Computed values

Calculations on an O atom (bonded to 1 In, 1 Ga and 2 Zn; 3.94 Å from the defect) at interstitial H (charge +1; as a hydroxyl; nearest metals Zn at 2.3 Å, Zn at 2.4 Å, Ga at 2.5 Å, Ga at 2.8 Å and In at 3.2 Å) in amorphous InGaZnO4 (cooled at 270 K/ps) with HSE06 on r2SCAN geometries (remark: such values missed their lab check; a learned potential made the glass) yield a quadrupole coupling C_Q of ¹⁷O of 3.94 MHz.